r2SCAN predicts that Mo2Ta4C5 (space group C2) has a Mo–neighbour distance averaged over the 5 closest atoms of 2.199 Å and a Ta–neighbour distance averaged over the 5 closest atoms of 2.186 Å.